Simulation summary

| formula | symmetry | case | functional | remark | K$_{0}$ [GPa] |
|---|---|---|---|---|---|
| Ga$_{4}$InLi$_{2}$ | C2/m | - | PET-MAD-S 1.6 (machine-learned potential) | doubtful: it relaxed to a cell whose proportions differ from the given one's by over 8% | 38 |
| AuIn$_{4}$Ni$_{2}$ | R$\bar{3}$m | - | r2SCAN meta-GGA | - | 92 |
| Co$_{6}$TiW | Fm$\bar{3}$m | - | DFT (PBEsol) | - | 277 |
| Ga$_{2}$Ir$_{3}$Ta | P4/mmm | pressurized to 5 GPa | HSE06 hybrid DFT | - | 298 |
| La2Au2AlInGa4 | Pmm2 | - | MACE-MPA-0 (machine-learned potential) | - | 75 |
| MoTi$_{3}$ | Cmcm | - | PET-MAD-S 1.6 (machine-learned potential) | doubtful: it relaxed to a cell whose proportions differ from the given one's by over 8% | 125 |
| Pt3Pd4 | R3 | on the lattice of Pt3Ni4 | DFT (PBEsol) | - | 517 |
| F$_{2}$HNa | R$\bar{3}$m | - | DFT-LDA | - | 44 |
| rhombohedral Po | - | - | DFT-LDA | doubtful | 52 |
| HfNbTe$_{8}$Zr$_{2}$ | P2/m | - | rVV10 | - | 31 |
| Pb$_{3}$Se$_{2}$SnTe$_{2}$ | Cmmm | - | GFN1-xTB (tight binding) | - | 97 |
| Cr$_{3}$N$_{5}$Nb$_{2}$ | P$\bar{6}$m2 | - | PET-OMat-S (machine-learned potential) | - | 276 |
| Ag$_{2}$Cu$_{3}$Zn | Cmmm | - | MACE-MPA-0 (machine-learned potential) | doubtful: it relaxed to a cell whose proportions differ from the given one's by over 8% | 105 |
| AlC$_{2}$Mo$_{3}$ | P6$_{3}$/mmc | same cell size and shape as Mo$_{3}$GaC$_{2}$ | r2SCAN meta-GGA | - | 233 |
| CoPd$_{3}$Pt$_{12}$ | P4/mmm | - | EAM (force field) | - | 284 |
| In2Al3As4P | I-4m2 | - | PET-MAD-S 1.6 (machine-learned potential) | - | 65 |